Computed values

* Ni3PtTiSi3 (space group Cmm2): SOGGA (remark: doubtful: it includes the strain energy of another functional's geometry) mixing energy relative to Ni4TiSi3 and Pt4TiSi3 in the Cmm2 structure 37.16 meV per atom